First-principles data

compound  space group  case  functional  density of electronic states g(E) within roughly 0.4 eV on either side of the Fermi level [states/eV per atom]
orthorhombic TiVSi<sub>2</sub>  #47  -  DFT (LDA)  0.681
rhombohedral Ti<sub>2</sub>CN  #166  vanadium atom occupying a Ti lattice site, 1 out of 14  DFT-PBEsol  0.331
fcc iridium  -  Zn substitutional, 1 out of 27  DFT-PBE  1.004
monoclinic Co<sub>2</sub>PtPdSi<sub>4</sub>  #6  neutral Pt antisite on the Co site (next to 2 Co, 2 Pd and 6 Si), 32 atoms per supercell  DFT-PBE  0.253